Computed values

Task: estimate the MACE-MPA-0 (machine-learned potential) result for the (100) surface of LaPtGa3 (I4mm) (4.3 Å film).
Answer: surface energy 1.00 J m-2

Task: estimate the PBEsol result for a (010) film of YbPd2Si (about 10 Å thick).
Answer: work function φ 3.98 eV

Task: estimate the HSE06 result for tetragonal intermetallic CoPt (001) (P4/nmm) (slab thickness = 14.4 Å).
Answer: work function φ 5.52 eV

Task: estimate the r²SCAN result for cubic NiSbTe (001) (P2₁3) (slab thickness = 9.4 Å).
Answer: mean nearest-neighbour (NN) spacing 2.545 Å, distance between the top and bottom atomic planes of the slab 7.897 Å and shortest interatomic distance 2.522 Å